Q: What does r2SCAN+rVV10 with HSE06 band edges give for a film of ZnGa2O4(100) on Ge(100)?
A: The valence band lineup (ZnGa2O4 measured from Ge) is -3.57 eV and the conduction band lineup (ZnGa2O4 measured from Ge) is 0.179 eV.

Q: What does r2SCAN+rVV10 with HSE06 band edges give for a film of SiSe2(100) on K2SO4(100)?
A: The valence band lineup (SiSe2 measured from K2SO4) is 0.597 eV and the conduction band lineup (SiSe2 measured from K2SO4) is -4.33 eV.

Task: estimate the r2SCAN+rVV10 with HSE06 band edges result for Pm-3m ScF3(110) on R-3c IrF3(10-14).
Answer: valence band lineup (ScF3 measured from IrF3) -4.15 eV and conduction band lineup (ScF3 measured from IrF3) 1.41 eV

Q: What does r2SCAN+rVV10 with HSE06 band edges give for a film of MgCl2(0001) on Rb2PtCl6(111)?
A: The valence band lineup (MgCl2 measured from Rb2PtCl6) is -1.59 eV and the conduction band lineup (MgCl2 measured from Rb2PtCl6) is 2.40 eV.

Q: What does r2SCAN+rVV10 with HSE06 band edges give for P2/c MgWO4(010) on P2/c ZnWO4(010)?
A: The valence band lineup (MgWO4 measured from ZnWO4) is 0.0274 eV and the conduction band lineup (MgWO4 measured from ZnWO4) is 0.493 eV.

Q: What does r2SCAN+rVV10 with HSE06 band edges give for a film of SrF2(111) on CaO(100)?
A: The valence band lineup (SrF2 measured from CaO) is -4.19 eV and the conduction band lineup (SrF2 measured from CaO) is -0.428 eV.

Task: estimate the r2SCAN+rVV10 with HSE06 band edges result for a film of PbF2(110) on ScF3(110).
Answer: valence band lineup (PbF2 measured from ScF3) 2.50 eV and conduction band lineup (PbF2 measured from ScF3) -0.865 eV

Q: What does r2SCAN+rVV10 with HSE06 band edges give for a film of GaSb(110) on CsBr(110)?
A: The valence band lineup (GaSb measured from CsBr) is 1.86 eV and the conduction band lineup (GaSb measured from CsBr) is -3.10 eV.

Q: What does r2SCAN+rVV10 with HSE06 band edges give for Fm-3m BaF2(110) on Pca21 ZrO2(110), fit 2?
A: The valence band lineup (BaF2 measured from ZrO2) is -3.00 eV and the conduction band lineup (BaF2 measured from ZrO2) is 0.331 eV.

Task: estimate the r2SCAN+rVV10 with HSE06 band edges result for a film of BeTe(100) on GeF2(100).
Answer: valence band lineup (BeTe measured from GeF2) 2.46 eV and conduction band lineup (BeTe measured from GeF2) -0.296 eV

Q: What does r2SCAN+rVV10 with HSE06 band edges give for a film of Ca2ZnN2(110) on ε-GaSe(0001)?
A: The valence band lineup (Ca2ZnN2 measured from GaSe) is 1.10 eV and the conduction band lineup (Ca2ZnN2 measured from GaSe) is 0.922 eV.

Q: What does r2SCAN+rVV10 with HSE06 band edges give for a film of cubic ZnS(110) on TiO2(112) (I41/amd), fit 3?
A: The valence band lineup (ZnS measured from TiO2) is 2.34 eV and the conduction band lineup (ZnS measured from TiO2) is 2.15 eV.

Task: estimate the r2SCAN+rVV10 with HSE06 band edges result for a film of KH(100) on RbF(100).
Answer: valence band lineup (KH measured from RbF) 3.65 eV and conduction band lineup (KH measured from RbF) 0.414 eV

Q: What does r2SCAN+rVV10 with HSE06 band edges give for a film of ZnAl2O4(100) on tetragonal BaTiO3(100)?
A: The valence band lineup (ZnAl2O4 measured from BaTiO3) is -1.94 eV and the conduction band lineup (ZnAl2O4 measured from BaTiO3) is 0.812 eV.

Task: estimate the r2SCAN+rVV10 with HSE06 band edges result for a film of CdO(100) on monoclinic ZrO2(11-1).
Answer: valence band lineup (CdO measured from ZrO2) 0.440 eV and conduction band lineup (CdO measured from ZrO2) -3.88 eV

Q: What does r2SCAN+rVV10 with HSE06 band edges give for a film of SrHfO3(010) on SrSnO3(010)?
A: The valence band lineup (SrHfO3 measured from SrSnO3) is 0.0409 eV and the conduction band lineup (SrHfO3 measured from SrSnO3) is 2.21 eV.

Task: estimate the r2SCAN+rVV10 with HSE06 band edges result for a film of cubic CdSe(110) on CuCrO2(1-102), fit 2.
Answer: valence band lineup (CdSe measured from CuCrO2) 0.0788 eV and conduction band lineup (CdSe measured from CuCrO2) -1.79 eV

Task: estimate the r2SCAN+rVV10 with HSE06 band edges result for a film of LiBr(100) on cubic LaAlO3(100).
Answer: valence band lineup (LiBr measured from LaAlO3) 0.537 eV and conduction band lineup (LiBr measured from LaAlO3) 1.80 eV

Q: What does r2SCAN+rVV10 with HSE06 band edges give for a film of NaF(100) on BaSe(100)?
A: The valence band lineup (NaF measured from BaSe) is -4.41 eV and the conduction band lineup (NaF measured from BaSe) is 1.76 eV.

Task: estimate the r2SCAN+rVV10 with HSE06 band edges result for a film of CaTe(100) on CaMg2As2(0001).
Answer: valence band lineup (CaTe measured from CaMg2As2) -0.631 eV and conduction band lineup (CaTe measured from CaMg2As2) -0.449 eV

Q: What does r2SCAN+rVV10 with HSE06 band edges give for a film of MgCl2(0001) on In4Sn3O12(01-1)?
A: The valence band lineup (MgCl2 measured from In4Sn3O12) is -1.16 eV and the conduction band lineup (MgCl2 measured from In4Sn3O12) is 3.06 eV.

Task: estimate the r2SCAN+rVV10 with HSE06 band edges result for a film of LiF(100) on PbZrO3(011).
Answer: valence band lineup (LiF measured from PbZrO3) -4.09 eV and conduction band lineup (LiF measured from PbZrO3) 4.22 eV

Task: estimate the r2SCAN+rVV10 with HSE06 band edges result for a film of NaCl(100) on Ag2ZnSnS4(001).
Answer: valence band lineup (NaCl measured from Ag2ZnSnS4) -2.44 eV and conduction band lineup (NaCl measured from Ag2ZnSnS4) 2.92 eV

Q: What does r2SCAN+rVV10 with HSE06 band edges give for a film of Ge4As2Te7(0001) on RbHoSe2(0001) (remark: 4f levels left out)?
A: The valence band lineup (Ge4As2Te7 measured from RbHoSe2) is -0.343 eV.